Computed values

[r²SCAN] orthorhombic Ag2AsS4Sb [No. 74]: imaginary part of the interband dielectric function at 3 eV = 32, imaginary part of the interband dielectric function at 5 eV = 4.7